Calculated properties

Compound & System & Method & Remark & Formation energy referenced to the bulk [eV] \\
\hline
bcc Mo(321) surface vacancy & ideal bulk termination & RPBE & not checked against measurements & 0.50 \\